First-principles data

Calculations on the Br_Se defect (site 7 of 7) in ZrPt3TeSe7 (P3m1, #156) (1 out of 21) with rVV10 yield a substitution energy of 0.2 eV.
Calculations on the Bi_Ge defect in Ni9Ge2As (P4/mmm, #123) (1 out of 8) with optB88-vdW (remark: doubtful: it includes the strain energy of another functional's geometry) yield a substitution energy of 2.0 eV.
Calculations on the Co_V defect in VSe (Cmcm, #63) (1 out of 16) with LDA (remark: doubtful: it includes the strain energy of another functional's geometry) yield a substitution energy of 0.9 eV.
With PET-OMat-S (machine-learned potential), we obtain for the Hg_Al defect (next to 2 Al and 6 Cu) in Al3Cu7Ca2 (P2/m, #10) (1 out of 6) a substitution energy of 0.5 eV.
With LDA, we obtain for the Ir_Ca defect (10-fold site) in Ca3SiO (Imma, #74) (1 out of 18) (remark: doubtful: it includes the strain energy of another functional's geometry) a substitution energy of 3.9 eV.
Calculations on the Pb_Pt defect in Al3Pt2 (P-3m1, #164) (1 out of 18) with optB86b-vdW (remark: doubtful: it includes the strain energy of another functional's geometry) yield a substitution energy of 4.6 eV.
With r2SCAN+D3(BJ), we obtain for the Rh_Zn defect in LiNbO3-type ZnGeO3 (1 out of 8) a substitution energy of 3.9 eV.
Calculations on the Se_S defect in AgPS (Pnma, #62) (1 out of 8) with SevenNet-0 (machine-learned potential) yield a substitution energy of 0.0 eV.
Calculations on Mg substituting for Al (next to 2 P and 2 Sb) in In2AlPSb2 (Cm) (1 in 6) with HSE (remark: doubtful: it includes the strain energy of another functional's geometry) yield a substitution energy of 0.1 eV.
With r2SCAN-L, we obtain for the Sb_W defect in α-WP2 (1 out of 12) (remark: doubtful: it includes the strain energy of another functional's geometry) a substitution energy of 4.0 eV.
With GGA-PBEsol, we obtain for the N_C defect (next to 6 Ti) in Ga2TaTi3C2 (P3m1, #156) (1 out of 8) a substitution energy of -2.2 eV.
Calculations on the Au_Pd defect (site 1 of 2) in D022 InPd3 (1 out of 24) with r2SCAN+rVV10 yield a substitution energy of 0.1 eV.
Calculations on Cd substituting for Ga (next to 8 Ta) in Ta6Ga5 (P63/mmc) (1 in 20) with HSE yield a substitution energy of 2.0 eV.
With HSE, we obtain for Ag substituting for Ni in B2 NiAl (Pm-3m) (1 in 16) a substitution energy of 1.8 eV.
Calculations on the Mg_Hf defect (4-fold site) in Hf3Si2 (P4/mbm, #127) (1 out of 24) with HSE yield a substitution energy of 1.2 eV.
With r2SCAN+D3(BJ)-ATM, we obtain for the Si_Te defect in coloradoite (HgTe) (1 out of 27) a substitution energy of 1.9 eV.